Computed values

## vitreous SnO2, reaction Sn-O + H2O → Sn-OH + H-O of one molecule with one Sn-O bond, for one 2.22 Å Sn–O linkage taken as typical, its attacked Sn starting with 7 bonds to O and its outgoing O with 3 to Sn at 113° and 139° to the linkage, once the molecule has reacted
r2SCAN+rVV10 results
remark: a learned potential made the glass; other bonds change too; the attacked bond doesn't fully break
Bader charge of the attacked Sn: 2.60 e
Bader charge of the leaving O: -1.29 e
Bader charge of the molecule's O: -1.30 e
Bader charge of the transferred H: 0.62 e